DFT results

Formula, Case, Method, Remark, Result
clean TiN(100) surface, "reaction RuCpEt(CO)2 → Ru(C5H5)(CO)2* + Et* (RuCpEt(CO)2 = dicarbonyl(cyclopentadienyl)(ethyl)ruthenium) at a full inhibitor layer of butanethiol (bound by BuSH → C4H9S* + ½ H2; 5.6 per nm²), less one molecule per cell,, 1.78 nm² cell", optB88-vdW//r2SCAN+rVV10, "not checked against measurements; from a constrained structure, not a true saddle; its electronic state is in doubt; the inhibitors move aside, over an unknown barrier; the reference layer relaxed to a lower form", transition-state energy relative to the adsorbed state 3.97 eV
m-HfO2(-111) with surface chlorine in both bridging (6.9 nm⁻²) and terminal (2.3 nm⁻²) positions, "reaction Cl* + Hf(MeCp)2Me(OMe) → OMe* + Hf(MeCp)2MeCl (Hf(MeCp)2Me(OMe) = methoxo(methyl)bis(methylcyclopentadienyl)hafnium), 1.31 nm² cell", rev-vdW-DF2//r2SCAN+rVV10, r2SCAN+rVV10 missed its lab check on barriers; includes the strain of a crowded layer, transition-state energy relative to the adsorbed state 1.83 eV; transition-state energy referenced to the reactants at infinite separation 1.16 eV
clean Mo(110), "reaction C8H20NSi* → CH2* + C7H18NSi* at a full inhibitor layer of butyl(dimethylamino)dimethylsilane (bound by SiMe2(nBu)(NMe2) → SiC8H20N* + ½ H2; 2.0 per nm²), 1.54 nm² cell", r2SCAN+rVV10, this method missed its lab check on layers' densities and losses; an unconfirmed saddle, energy barrier 0.26 eV
"silicon (100) surface, 2×1 dimer reconstruction, with one hydrogen atom on each dimer atom", "reaction MoO2(acac)2 → MoO2(acac)* + acac* (opening one of the surface's Si-Si bonds; MoO2(acac)2 = bis(acetylacetonato)dioxomolybdenum), 2.36 nm² cell", rev-vdW-DF2//r2SCAN+rVV10, r2SCAN+rVV10 missed its lab check on barriers; a higher saddle may lie on the way; an unconfirmed saddle, transition-state energy relative to the adsorbed state 1.63 eV; transition-state energy referenced to the reactants at infinite separation 0.88 eV
amorphous Al2O3 bearing 7.2 fluorine atoms per square nanometer, "reaction F* + Hf(NEtMe)4 → NEtMe* + HfF(NEtMe)3 (Hf(NEtMe)4 = tetrakis(ethylmethylamido)hafnium), 2.22 nm² cell", optB88-vdW//r2SCAN+rVV10, r2SCAN+rVV10 missed its lab check on barriers; a lower path may exist; includes a rearrangement of the surface; one patch of a glass that a learned potential made; the saddle may be that of another motion; the slab has a lower form, transition-state energy relative to the adsorbed state 2.64 eV
hydroxylated m-ZrO2(-111) surface (bridging OH density 4.5 nm⁻²) with the adsorbed O-MoOF3* formed by O-H* + MoOF4 → O-MoOF3* + HF, "reaction MoOF3* + H2 → MoHOF2* + HF, 1.33 nm² cell", HSE06-D3(BJ)//r2SCAN+rVV10, not checked against measurements; includes a rearrangement of the surface; the saddle may be that of another motion, transition-state energy relative to the adsorbed state 1.15 eV
clean W(110), "reaction [C4H9S]* + Mo(C6H6)2 → [C4H9S]Mo(C6H6)* + C6H6 at a full inhibitor layer of butanethiol (bound by BuSH → C4H9S* + ½ H2; 6.1 per nm²), 1.48 nm² cell", rev-vdW-DF2//r2SCAN+rVV10, "not checked against measurements; from a constrained structure, not a true saddle", transition-state energy relative to the adsorbed state 9.56 eV
"unpassivated, adsorbate-free p(2x2) Ge(100) with asymmetric surface dimers", "reaction PH2(tBu) → PH(tBu)* + H* (PH2(tBu) = (tert-butyl)phosphine), 1.28 nm² cell", rev-vdW-DF2//r2SCAN+rVV10, r2SCAN+rVV10 missed its lab check on barriers; a lower path may exist, transition-state energy relative to the adsorbed state 0.89 eV; transition-state energy referenced to the reactants at infinite separation -0.37 eV
"amorphous WO3 with 4.1 OH per nm² (a model of tungsten's native oxide), carrying the product of O-H* + RuCp2 → O-Ru(C5H5)* + CpH", "reaction Ru(C5H5)* + H2 → RuH(C5H5)* + H* (with that H on an atom that held the fragment), 1.46 nm² cell", HSE06-D3(BJ)//r2SCAN+rVV10, not checked against measurements; one patch of a glass that a learned potential made; the path was followed in a higher electronic state; the precursor's own reaction is doubtful, transition-state energy relative to the adsorbed state 1.08 eV; transition-state energy referenced to the reactants at infinite separation 0.98 eV; E(adsorbed products) − E(separated reactants) 0.79 eV
amorphous TiO2 with 4.1 OH/nm² after CpRu(CO)2Et reacts as O-H* + RuCpEt(CO)2 → O-Ru(C5H5)(CO)2* + C2H6, "reaction Ru(C5H5)(CO)2* + H2 → RuH(CO)2* + CpH, 1.46 nm² cell", HSE06-D3(BJ)//r2SCAN+rVV10, not checked against measurements; its electronic state is in doubt; one patch of a glass that a learned potential made, transition-state energy relative to the adsorbed state 2.41 eV; transition-state energy referenced to the reactants at infinite separation 2.29 eV; ΔEr for non-interacting reactants going to non-interacting products 2.53 eV; desorption energy E_des of the gas-phase product 1.97 eV
α-cristobalite SiO2(101) with a surface OCH3 density of 4.9 nm⁻², "reaction OMe* + MoOCl4 → MoOCl4(OMe)* (bound by one of its O in the place of that OMe), 1.63 nm² cell", r2SCAN+rVV10, this method missed its lab check on barriers; an unconfirmed saddle, transition-state energy relative to the adsorbed state 1.25 eV; transition-state energy referenced to the reactants at infinite separation 0.52 eV
"amorphous Si3N4 with 4.3 NH2 and 4.3 NH per nm², carrying the product of CoCp(CO)2 → Co(C5H5)(CO)* + CO", "reaction Co(C5H5)(CO)* + H2 → CoH(C5H5)(CO)* + H* (with that H on an atom that held the fragment), 1.16 nm² cell", rev-vdW-DF2//r2SCAN+rVV10, "not checked against measurements; a spin crossing wasn't calculated; from a constrained structure, not a true saddle; its edge-sharing tetrahedra may be unusually reactive; its electronic state is in doubt; one patch of a glass that a learned potential made; the precursor's own reaction is doubtful; the slab has a lower form", transition-state energy relative to the adsorbed state 0.90 eV; transition-state energy referenced to the reactants at infinite separation 0.80 eV
bare Cu(111), "reaction CoCp(CO)2 → Co(C5H5)(CO)* + CO* (CoCp(CO)2 = dicarbonyl(cyclopentadienyl)cobalt), 0.88 nm² cell", RPBE//r2SCAN+rVV10, r2SCAN+rVV10 missed its lab check on barriers; a structure isn't fully relaxed, transition-state energy relative to the adsorbed state 0.34 eV; transition-state energy referenced to the reactants at infinite separation 1.01 eV
"Si0.5Ge0.5(100)-(2×1), with one Cl on each dimer atom", "reaction SiCl4 → SiCl3* + Cl* (opening one of the surface's Si-Ge bonds), 1.22 nm² cell", r2SCAN+rVV10, this method missed its lab check on barriers; one random arrangement of the alloy, transition-state energy relative to the adsorbed state 3.14 eV; transition-state energy referenced to the reactants at infinite separation 2.86 eV
"H-covered Ru(0001) (1 ML, fcc sites)", "reaction Hf(NMe2)4 → Hf(NMe2)3* + NMe2* (Hf(NMe2)4 = tetrakis(dimethylamido)hafnium), 1.01 nm² cell", r2SCAN+rVV10, "this method missed its lab check on barriers; from a constrained structure, not a true saddle", transition-state energy relative to the adsorbed state 0.68 eV; transition-state energy referenced to the reactants at infinite separation -0.49 eV